the reaction of adsorbed MoI4 with adsorbed hydrogen to form adsorbed MoI3 and adsorbed HI on Mo/Si-terminated tetragonal MoSi2(110) was studied in RPBE//rev-vdW-DF2 (remark: no saddle, and the path may rise further), where its peak energy of the proposed reaction pathway with respect to the separately adsorbed reactants equals 1.43 eV.